First-principles data

[HSE] Li₂MnGeSe₄ in #121, parallel (FM) spin order: calculated band gap = 2.04 eV